Calculated properties

A (010)-oriented surface of BeCd4Se2Te3 (No. 8) (d_slab = 8.7 Å) was studied in r2SCAN, where its mean distance to the nearest neighbour equals 2.534 Å, its distance between the film's outermost nuclei equals 7.545 Å and its shortest distance between two atoms equals 2.138 Å. Within PBEsol, a (100)-oriented slab of ordered In0.5Ga0.5As (thickness ≈ 12 Å, indexed as {11-20} in the underlying hexagonal cell, Sb substituted for the outermost As) is found to have a mean distance to the nearest neighbour of 2.499 Å, a height between the outermost atoms of 11.62 Å and a distance from a replaced site to the nearest atom of the rest of the film of 2.608 Å. A sheet of C (Fmmm) (4 layers) was studied in rev-vdW-DF2, where its mean distance to the nearest neighbour equals 1.424 Å, its height between the outermost atoms equals 10.12 Å and its mean spacing of the layers equals 3.374 Å. A 2D form of Fe6SSe5 (No. 6) (2 ML) was studied in rev-vdW-DF2 (remark: doubtful), where its mean distance to the nearest neighbour equals 2.249 Å, its height between the outermost atoms equals 8.245 Å and its mean spacing of the layers equals 5.418 Å. A (11-20)-oriented surface of ordered In0.5Ga0.5N (No. 156) (d_slab = 6.7 Å) was studied in PBEsol, where its mean distance to the nearest neighbour equals 1.941 Å, its distance between the film's outermost nuclei equals 5.335 Å and its shortest distance between two atoms equals 1.849 Å. Within PBEsol, a (001)-oriented surface of PdSeS (No. 14) (d_slab = 11.6 Å) is found to have a mean distance to the nearest neighbour of 2.274 Å, a distance between the film's outermost nuclei of 10.60 Å and a shortest distance between two atoms of 2.068 Å. The (111) surface of GdTl3 (Pm-3m) (5.5 Å film) was studied in PBE, where its mean distance to the nearest neighbour equals 3.181 Å, its distance between the film's outermost nuclei equals 3.040 Å and its shortest distance between two atoms equals 3.172 Å. A (100)-oriented surface of HfSnO4 (No. 113) (d_slab = 9.7 Å) was studied in PBE, where its mean distance to the nearest neighbour equals 2.029 Å, its distance between the film's outermost nuclei equals 9.357 Å and its shortest distance between two atoms equals 1.986 Å. Within PBE+D3(BJ), a 2D form of CuSbPCl (No. 156) (1 monolayer) is found to have a mean distance to the nearest neighbour of 2.502 Å, a height between the outermost atoms of 4.064 Å and a lattice constant a of 3.703 Å. The (11-20) surface of Al2PAs (R3m) (6.0 Å film) was studied in PBE, where its mean distance to the nearest neighbour equals 2.394 Å, its distance between the film's outermost nuclei equals 4.545 Å and its shortest distance between two atoms equals 2.333 Å. Within PBEsol, the (010) surface of MnFeP2 (Pmn21) (10.4 Å film) is found to have a mean distance to the nearest neighbour of 2.232 Å, a distance between the film's outermost nuclei of 9.570 Å and a shortest distance between two atoms of 2.223 Å. A (110)-oriented surface of LaAlGe (No. 109) (d_slab = 6.2 Å) was studied in PBE, where its mean distance to the nearest neighbour equals 2.696 Å, its distance between the film's outermost nuclei equals 4.477 Å and its shortest distance between two atoms equals 2.473 Å.